First-principles data

compound	symmetry	method	total magnetic moment per atom [μB per atom]
VOCl (vanadium(III) oxychloride)	Pmmn	r²SCAN+U+rVV10	0.00
Sb1 Ti6 Zn1	Pm3̄	DFT (r2SCAN)	0.00
Hg1 O8 P2 Pu1	C2/m	DFT (r2SCAN)	0.33
CaEuCl4	Cmmm	r²SCAN+rVV10	1.17
Co1 Ru3 Y2	R3̄m	DFT (r2SCAN)	0.14
BaSrNiO4	I4mm	r²SCAN+U	0.00
Ti4Mn3Fe	P4/mmm	DFT (r2SCAN)	0.35
Ca2 Mn1 O6 W1	P2₁/c	r²SCAN+U	0.00